Computed values

Formula	Symmetry	System	Functional	Remark	Result
non-crystalline HfAl2O5	-	reaction Hf-O + HCl → Hf-Cl + H-O of one molecule with one Hf-O bond, at one 2.3 Å bond picked for a low transition state, with the attacked Hf bonded to 7 O, and the leaving O to 2 Al and 1 Hf at angles of 99° and 128° to the bond	r2SCAN+rVV10	this method missed its lab check on reaction energies; a learned potential made the glass; other bonds change too; the search is unsure in glasses with a metal; the molecule falls apart with no barrier; the attacked bond doesn't fully break; includes a lasting rearrangement of the glass	energy of reaction from the separated gas molecule and glass, negative when energetically favored -0.43 eV
the reaction MoO2Cl2* + B* → MoO2Cl* + BCl* on Mo(321) precovered with 16.2 B per nm²	-	1.11 nm² cell	r2SCAN+rVV10//rev-vdW-DF2	the same calculation in rev-vdW-DF2 missed its lab check on clean surfaces' barriers; it may split as it lands; the barrier may be far too high, as the path may not begin at the reactant's lowest pose; the surface itself rearranges; the layer rearranges into a higher form than its reference, and a lower one may exist; the search may have missed a lower arrangement of the layer	activation barrier with respect to the separately adsorbed reactants 1.45 eV
Ag-for-Ni substitution in amorphous Ni55W45	-	mean over sites	DFT-r2SCAN	a learned potential made the glass	q_Bader(Ag) -0.45 e; VB(Ag) 14.8 Å³; magnetic moment of Ag 0 μB; dNN of Ag 2.44 Å
ordered Hf0.5Zr0.5O2	Pc	nearest-neighbor Sr_Hf–Si_Hf pair, polar orthorhombic phase, Hf and Zr in alternate (001) planes, charge -1, spin 1/2, about C1 symmetry, nucleus: Zr with 7 O at 2.05 to 2.27 Å, 2.27 Å from the atom with the most spin	PBEsol on HSE06 geometries	this charge is never the stable one; the isotropic part lacks core polarization	axial hyperfine parameter b of ⁹¹Zr (defined by A∥ = a + 2b) 0.28 MHz
diffusion of the Mo self-interstitial along the coincidence interface of tetragonal MoSi2(110) with N-terminated TiN(111)	-	matched at 4:9 surface cells, rotated by 0.1°, TiN strained by 0.9% and 0.6%	RPBE	the same calculation in r2SCAN missed its lab check; an idealized interface	energy change on moving the defect from bulk MoSi2 to the boundary (negative if energetically favourable) -7.35 eV
the reaction Ru(tmm)(CO)3* → Ru(CO)3* + tmm* on Ru(10-15) precovered with 8.9 NH per nm²	-	1.69 nm² cell, tmm: trimethylenemethane	optB88-vdW//rev-vdW-DF2	the same calculation in rev-vdW-DF2 missed its lab check on clean surfaces' barriers; no saddle, as the path falls straight to the products	maximum energy along the proposed reaction path, relative to the adsorbed reactant 0.06 eV; energy of the highest point on the proposed path relative to the gas-phase reactant -1.78 eV
wurtzite AlN	P63mc	K on Al's site, charge +1, spin 3/2, about C3v symmetry, nucleus: Al with 4 N at 1.86 to 1.91 Å, 1.91 Å from the atom with the most spin, mean of 3 alike	DD-PBE0 on HSE06 geometries	a state with opposed spins is lower; the ground state is unsure	e²qQ/h of ²⁷Al 6.92 MHz; atomic spin population (Voronoi partitioning) 0.001 electrons
monoclinic ZrO2	P21/c	Sr on Zr's site next to Ta on Zr's site, charge 0, spin 1/2, about C1 symmetry, nucleus: Zr with 7 O at 1.98 to 2.47 Å, 2.1 Å from the atom with the most spin	DFT-HSE06	this charge is never the stable one; the isotropic part is numerically unsure by about 3 MHz; the isotropic part lacks core polarization	smallest-magnitude principal value of the ⁹¹Zr hyperfine tensor 14.1 MHz; ⁹¹Zr hyperfine interaction tensor eigenvalue of second-largest magnitude 16.2 MHz; ⁹¹Zr principal hyperfine coupling constant of largest magnitude 17.6 MHz
4H-SiC	P63mc	nearest-neighbor N_i–S_C pair, 4H polytype, charge -1, Cs symmetry, atom: the defect's N, with 4 Si as neighbours	DFT-r2SCAN	-	highest single-atom vibrational wavenumber with all other atoms frozen 871 1/cm; Einstein-oscillator wavenumber ν̃_E for one atom vibrating along its second-stiffest axis in an otherwise rigid lattice 745 1/cm; Einstein wavenumber along the softest principal axis (all other atoms fixed) 650 1/cm
Zr on Mo's site beside an adatom of H in free-standing monolayer 2H-MoTe2	-	-	dielectric-dependent range-separated hybrid r2SCAN	the same atoms are lower as another defect; such values missed their lab check	(0/-) acceptor level above the valence band 0.79 eV; (0/-) acceptor level below the conduction band 1.11 eV; defect level ε(0/-1) with respect to the vacuum level -4.61 eV
amorphous In-Ga oxide (In:Ga = 1:5)	-	Ga atom (bonded to 4 O; 2.74 Å from the defect) at interstitial H (charge -1; as a hydroxyl; nearest metals Ga at 2.4 Å, In at 2.6 Å, Ga at 2.7 Å, Ga at 2.9 Å and Ga at 2.9 Å)	HSE06 on r2SCAN geometries	such values missed their lab check; a learned potential made the glass; metals trap two of the electrons, and in HSE06 such forms are almost never as stable as charge +1	NQCC C_Q for Ga-71 -14.4 MHz
O transport along the coincidence interface of Cu(111) with TaN(0001) of WC type, N-terminated	-	matched at 4:3 surface cells, rotated by 30°, TaN strained by -0.6% and -0.6%	DFT-PBEsol	the same calculation in r2SCAN missed its lab check; an idealized interface	ΔE_seg (reference: most stable solute site in bulk Cu, negative = segregation favored) -0.26 eV
hydroxylated wurtzite ZnO(10-10), with 3.0 terminal OH, 3.0 bridging OH and 3.0 H2O per nm²	-	reaction O-H* + MoO2Cl2 → O-MoO2Cl* + HCl (first ligand exchange), 1.34 nm² cell	RPBE//r2SCAN+rVV10	not checked against measurements	reaction energy from separated reactants to separated products at the most favorable site found -0.15 eV
W	Im-3m	randomly placed F atoms on W sites, 6.0 per 100 lattice sites	DFT-PBEsol	many defects may have changed form on relaxing	typical nearest-neighbour F–F separation 2.49 Å; typical nearest-neighbor distance from F to W 2.17 Å; typical nearest-neighbour W–W separation 2.68 Å
ZrSiO4	I41/amd	nearest-neighbor Y_Zr–P_Si pair, in its lowest form at each charge	DFT-HSE06	the supercell may bias an open shell's anisotropy; not checked against measurements	rate of change of the formation energy with equibiaxial tensile strain in (001), charge +1, Fermi level at the top of the valence band -201 meV/%; minimum ∂E_form/∂ε over orientations, uniaxial tension along [100] with lateral relaxation, charge state +1, Fermi level at Ev -113 meV/%; upper limit over orientations of the formation energy vs. tensile strain slope, uniaxial stress along [100], charge +1, Fermi energy at the valence band edge -80 meV/%
amorphous In-Ga-O with In:Ga = 2:1	-	O atom (bonded to 3 In and 1 Ga; 3.48 Å from the defect) at interstitial H (charge -1; as H on metal; nearest metals In at 1.8 Å, In at 2.0 Å, Ga at 2.7 Å, In at 3.5 Å and In at 3.6 Å)	LAK on r2SCAN geometries	such values missed their lab check; a learned potential made the glass; usually not the lowest form at this charge; includes a lasting rearrangement of the glass	¹⁷O quadrupole coupling C_Q (eQV_zz/h) 2.86 MHz
beta-Ga2O3	C2/m	Rh on Ga's site, octahedral Ga site, neutral, averaged over directions	HSE06 (partly with r2SCAN force constants) + T-matrix and Boltzmann transport	the same calculation in r2SCAN missed its lab check	phonon thermal conductivity at 300 K and a defect density of 1 × 10¹⁷ cm⁻³ 16.2 W/(m·K); lattice thermal conductivity at 300 K for a defect concentration of 1 × 10¹⁸ cm⁻³ 16.2 W/(m·K); lattice thermal conductivity at 300 K for a defect concentration of 1 × 10¹⁹ cm⁻³ 16.2 W/(m·K); lattice heat conductivity for 1 × 10²⁰ defects per cubic centimetre at 300 K 15.8 W/(m·K); lattice thermal conductivity at 300 K for a defect concentration of 1 × 10²¹ cm⁻³ 13.0 W/(m·K)
HfC	Fm-3m	Fe on C's site	DFT-r2SCAN	-	Fe Bader charge -0.76 e; local magnetic moment on Fe 2.46 μB; defect relaxation volume 12.0 Å³; minimum Fe-Hf distance 2.52 Å
fluorinated anatase TiO2(001) slab with 4.7 terminal F nm⁻², in which 0.8 O nm⁻² have been exchanged, each for 2 F	-	1.28 nm² cell	r2SCAN+rVV10	a rebuilt layer, which a real surface needn't reach	highest occupied state of the slab's upper half relative to the vacuum level -8.91 eV; local LUMO energy in the slab's upper half (vacuum level as zero) -6.10 eV
amorphous In-Zn-O with In:Zn = 1:3	-	Zn atom (bonded to 4 O; 3.51 Å from the defect) at an O vacancy holding one H (charge -1; as H on metal; the missing O was bonded to 1 In and 3 Zn; nearest metals Zn at 1.5 Å, Zn at 1.9 Å, In at 2.2 Å, Zn at 2.7 Å and Zn at 2.9 Å)	HSE06 on r2SCAN geometries	such values missed their lab check; a learned potential made the glass; it may ionize in a larger cell; metals trap two of the electrons, and in HSE06 such forms are almost never as stable as charge +1	nuclear quadrupole coupling constant C_Q of ⁶⁷Zn 18.7 MHz
2×1-reconstructed diamond(001) surface, otherwise fully H-terminated	-	reaction H2O(g) → OH* + H* (dissociative adsorption) at the two atoms of one dimer (bare C and bare C), 1.01 nm² cell	r2SCAN+rVV10	not checked against measurements	adsorption energy before reaction (negative if bound) -0.34 eV; overall reaction energy, from the separated reactants to the product -3.03 eV
SiO2 on the polar faces of 4H-SiC (model 4)	-	C atom (bonded to 1 F at 1.39 Å and 3 C at 1.55 to 1.64 Å; bonded to the added F; 1.0 Å into the 4H-SiC from the interface at the Si face (0001) of 4H-SiC) at a regular C-C bond with added 2 F (charge 0; 0.4 Å into the 4H-SiC from the interface at the Si face (0001) of 4H-SiC) in a stack	PBEsol ΔSCF on HSE06 geometries	atoms' shifts narrowly missed their lab check; one small model of the interface; a bond of the stack has broken; the named bond stays whole, and another breaks	C 1s XPS chemical shift from the mean binding energy in the defect-free 4H-SiC interior 4.36 eV; initial-state contribution to the C 1s core-level shift relative to the mean line position inside defect-free 4H-SiC 3.79 eV; final-state (FS) part of the carbon 1s photoemission line shift from the interior average of the 4H-SiC in the absence of the defect 0.57 eV
Ge(100)-(2×1), with one H on each dimer atom, after adsorbing 3.1 O per nm²	-	1.28 nm² cell	rev-vdW-DF2//r2SCAN+rVV10	a rebuilt layer, which a real surface needn't reach; r2SCAN+rVV10 missed its lab check on level shifts	vacuum-level shift ΔE_vac from the unmodified surface, with the slab-interior potential as reference 0.19 eV
m-HfO2	-	nearest-neighbor O_i–H_i pair, net spin 0 μB at charge +1 and 1 μB at charge 0, in a metastable form at charge 0	HISS	one charge is never the lowest (negative U)	ΔQ (+1/0) 4.51 amu^½ Å; peak atomic displacement for the +1/0 charge-state pair 0.46 Å
amorphous 2:1:1 indium-gallium-zinc oxide	-	In atom (bonded to 6 O; 3.32 Å from the defect) at an O vacancy with one H 2.6 Å away (charge -1; as H on metal; the missing O was bonded to 3 In; the metals nearest to the vacant site are In at 1.7 Å, In at 1.8 Å, In at 2.3 Å, In at 3.1 Å and Ga at 3.4 Å)	DFT-r2SCAN	such values missed their lab check, which had only other elements; a learned potential made the glass; it may ionize in a larger cell; metals trap two of the electrons, and in HSE06 such forms are almost never as stable as charge +1	C_Q(¹¹⁵In) 221 MHz; asymmetry parameter of the nuclear quadrupole interaction 0.81
SiH3Cl* → SiH2Cl* + H* elementary reaction on Si-terminated MnP-type RhSi ((011) facet, axes b < a < c) with an Cl precoverage of 8.8 per nm²	-	1.58 nm² cell	harmonic transition-state theory on r2SCAN+rVV10//rev-vdW-DF2	the same calculation in rev-vdW-DF2 missed its lab check on clean surfaces' barriers	log10 of the rate constant of the forward reaction in s⁻¹ at 200 °C 5.1; log10 of the rate constant of the forward reaction in s⁻¹ at 300 °C 6.1; log10 of the rate constant of the forward reaction in s⁻¹ at 400 °C 6.9; log10 γ (reaction probability per gas-phase collision with the surface, no blocking by the layer, 300 °C) -6.9
β-Si3N4	P63/m	nearest-neighbor Hf_Si–C_Si pair, charge -2, atom: C with 2 N at 1.31 to 1.38 Å and 1 Si at 2.03 Å, part of the defect	r2SCAN ΔSCF	such values missed their lab check	C 1s core-level shift with respect to C_Si in the 0 charge state -4.67 eV; C 1s BE shift due to initial-state effects, relative to the C-on-Si defect at q = 0 -4.55 eV; final-state contribution to the C 1s core-level shift relative to C on the Si site in charge state 0 -0.12 eV
amorphous Ga-Zn-O with Ga:Zn = 2:1	-	O atom (bonded to 2 Ga and 1 Zn at 1.82 to 1.93 Å), defect-free, quenched sample 6	DFT-r2SCAN	such values missed their lab check; a learned potential made the glass	¹⁷O quadrupole coupling C_Q (eQV_zz/h) 3.63 MHz; asymmetry parameter of the nuclear quadrupole interaction 0.05
F adsorbed on Al-terminated RuAl(100)	-	the most weakly bound atom of an adsorbed layer of 5.6 F atoms/nm² (4 per cell), with the others left on the surface, most stable site	rev-vdW-DF2	has an imaginary mode, so a lower structure may lie near	greatest distance moved by a host atom under the combined influence of the cell's F atoms 0.19 Å; F-induced host strain energy (supercell total for all F atoms) 0.57 eV
hydroxylated bixbyite-type Y2O3(111) (3.1 bridging OH nm⁻²)	-	band of the umbrella of CH3 bonded to Si (3 modes per cell) at the reacting site after the step O-H* + SiMe3(NMe2) → O-SiMe3* + HNMe2, 1.9 nm² cell	r2SCAN+rVV10	not checked against measurements; the product may have lower forms	infrared intensity per cell for polarization perpendicular to the surface 22 km/mol
the reaction Ni(CH2CHCH2)2(g) + 3 [Al(CH3)2Cl]2(g) + 5/2 H2(g) → NiAl(s) + 2 Al(CH2CHCH2)(CH3)2(g) + 3 Al(CH3)Cl2(g) + 5 CH4(g)	-	-	r2SCAN+rVV10//rev-vdW-DF2	this method missed its lab check, putting depositions too far uphill	electronic energy of reaction -1.00 eV; free energy change of the reaction at 200 °C, 1 bar of each gas -3.26 eV; free energy change of the reaction at 300 °C, 1 bar of each gas -3.77 eV; free energy change of the reaction at 400 °C, 1 bar of each gas -4.27 eV
AuAl2	Fm-3m	free-standing 0.83 nm diameter [100] nanowire, 18 atoms per repeat, as Al12Au6, 300 K, current along the wire	DFT-r2SCAN	not checked against measurements	ballistic conductance for a Fermi level shift of -0.2 eV 3.90 G₀; ballistic conductance for a Fermi level shift of -0.1 eV 3.87 G₀; ballistic conductance for a Fermi level shift of +0.1 eV 4.77 G₀; ballistic conductance for a Fermi level shift of +0.2 eV 6.09 G₀